Within PBE, pyrochlore yttrium hafnate ([110] axis strained uniaxially by -1%) (remark: doubtful: the differences between the cells may be largely numerical noise or rounding) is found to have a hole mass (harmonic mean over directions) of 0.776 m_e. Within optB88-vdW, AgBiCl4 (space group C2/m) (remark: doubtful) is found to have a hole mass (harmonic mean over directions) of 1.906 m_e. ordered K0.5Li0.5TaO3 (space group No. 146) (-1.2% (0001) biaxial strain) was studied in PBE (remark: doubtful), where its hole mass (harmonic mean over directions) equals 1.883 m_e. Within PBEsol, ordered Sn0.2Si0.8C (space group No. 160) (-1.5% (0001) biaxial strain) is found to have a hole mass (harmonic mean over directions) of 0.601 m_e, an energy relative to the unstrained cell of 8.560 meV/atom and a mean in-plane stress, positive in tension of -8.130 GPa. ordered In0.75Ga0.25S (space group No. 6) was studied in r2SCAN+D3(BJ), where its hole mass (harmonic mean over directions) equals 0.374 m_e. Within LDA, ordered Ba0.5Ca0.5TiO3 (space group No. 123) (lattice parameters set to BaSrTi2O6 values) (remark: doubtful) is found to have a hole mass (harmonic mean over directions) of 1.158 m_e. LiAlHf2O6 (space group Pmm2) was studied in r2SCAN (remark: doubtful: two programs disagree under PBEsol), where its hole mass (harmonic mean over directions) equals 1.798 m_e. Within PBE, Ge3Zr2HfO9 (space group No. 164) is found to have a hole mass (harmonic mean over directions) of 1.842 m_e. Within PBEsol, SiGe (space group Cm) is found to have a hole mass (harmonic mean over directions) of 0.133 m_e. Within PBE, Ga3P2As (space group No. 44) is found to have a hole mass (harmonic mean over directions) of 0.149 m_e. Within PBEsol, ordered Si0.5Ge2.5N4 (space group No. 6) (remark: doubtful) is found to have a hole mass (harmonic mean over directions) of 6.668 m_e. HfTi3O8 (space group C2/m) was studied in PBEsol, where its hole mass (harmonic mean over directions) equals 2.999 m_e. Within RPBE, ordered Cs0.5Rb0.5Cl (space group No. 123) (remark: doubtful) is found to have a hole mass (harmonic mean over directions) of 1.769 m_e. HgBe3S2Se2 (space group No. 25) (-2% (010) biaxial strain) was studied in r2SCAN (remark: doubtful), where its hole mass (harmonic mean over directions) equals 0.670 m_e. Within SCAN, titanium orthosilicate (TiSiO4) (space group No. 3) (remark: doubtful) is found to have a hole mass (harmonic mean over directions) of 2.083 m_e. Cd2Zn6SeS5Te2 (space group Cmm2) was studied in PBE (remark: doubtful), where its hole mass (harmonic mean over directions) equals 0.262 m_e.